Calculated properties

(1 1 1) Cl6NbRb2 surface (space group Fm-3m, no. 225), 17.2 Å film by WC (remark: doubtful: it includes the strain energy of another functional's geometry) => surface energy 0.08 J/m²
(11-20) CdInPS surface (space group R3m, no. 160), 6.2 Å film by r²SCAN => surface energy 0.62 J/m²
(0 1 0) Al2Pt3ZnZr3 surface (space group Amm2, no. 38), 6.1 Å film by GGA-PBEsol => surface energy 2.24 J/m²
(1 0 0) silver tetrathioarsenate surface (space group Pmn21, no. 31), 3.9 Å film by DFT-LDA (remark: doubtful: it includes the strain energy of another functional's geometry) => surface energy 0.53 J/m²
(11-20) Co2NiRu surface (space group R3m, no. 160), 5.1 Å film by PET-OMat-S (machine-learned potential) => surface energy 2.40 J/m²
(0 0 1) IrScY surface (space group Pnma, no. 62), 4.3 Å film by vdW-DF-C09 (remark: doubtful: it includes the strain energy of another functional's geometry) => surface energy 1.33 J/m²
Hf4AuZnC2 (space group P-6m2), (11-20) surface, 8.1 Å film by GGA-PBEsol => surface energy 2.12 J/m²
(1 0 0) CuNiO2 surface (space group C2/m, no. 12), 12.1 Å film by r²SCAN (remark: doubtful) => surface energy 0.78 J/m²